When the (110) Cs₂TcBr₆ surface [Fm3̄m, cubic] (film 7.4 angstroms in thickness) is calculated with optB88-vdW, the density of states within about 0.2 eV of the Fermi energy is 1.642 states/eV per atom.
When the (100) CeRuAsO surface [P4/nmm, tetragonal] (film 12.2 angstroms in thickness) is calculated with GGA-PBEsol, the density of states within about 0.2 eV of the Fermi energy is 1.542 states/eV per atom, the spin polarisation near the Fermi level is 65.10 % and the largest single-site spin moment (m_max) is 0.512 μB.
When a thin (100)-oriented layer of MgScHf (roughly 8 Å in thickness, outermost Mg sites occupied by Ag) is calculated with r²SCAN, the density of states within about 0.2 eV of the Fermi energy is 1.268 states/eV per atom.
We ran HSE12s on the (010) Au₃Ag₄ surface [Immm, orthorhombic] (film 4.1 angstroms in thickness) (remark: doubtful) and found that its density of states within about 0.2 eV of the Fermi energy is 0.295 states/eV per atom.